Simulation summary

We ran r2SCAN+rVV10 on hexagonal IORb3 (P6_3/mmc) and found that its net magnetic moment μ is 0.0 μB per atom. We ran HSE06, as a correction to r2SCAN+rVV10 on a (100) slab of tetragonal Al2BaTe4 (P4/nbm) and found that its ionization potential from the HSE06 hybrid functional is 5.75 eV and its HSE06 electron affinity of the most stable surface is 3.63 eV.